Computed values

[r2SCAN on HSE06 geometries] theta-aluminum(III) oxide, Mg on the Al site adjacent to Mg on the Al site, net charge +1, electron spin 3/2, host Al sites with 4 bonds to O averaging 1.77 Å and 6 averaging 1.93 Å, symmetry close to C1: net spin on all the Al atoms = -0.05 electrons, net spin on all the Mg atoms = -0.01 electrons, net spin on all the O atoms = 3.06 electrons